{"formula": "RhAgRb2I6", "sg": "P-3m1", "xc": "HSE", "theoretical E_g [eV]": 1.6}
{"formula": "TiCs2As2O6", "sg": "R-3m", "xc": "HSE", "theoretical direct band gap [eV]": 3.33, "mass per unit volume [g/cm3]": 4.73}
{"formula": "Pb3InAu2", "sg": "P-4m2", "xc": "r²SCAN", "mass per unit volume [g/cm3]": 11.49, "decomposition energy (negative if stable) [meV per atom]": 36, "crystal binding energy relative to isolated atoms [eV atom⁻¹]": 3.05, "total DOS at the Fermi energy [per eV per atom]": 0.43}
{"formula": "NaCl-type LaAs", "xc": "r²SCAN", "mass per unit volume [g/cm3]": 5.96, "crystal binding energy relative to isolated atoms [eV atom⁻¹]": 5.24, "lab value": "cohesive energy 1039 kJ/mol, or 5.384 eV per atom (heats of formation)"}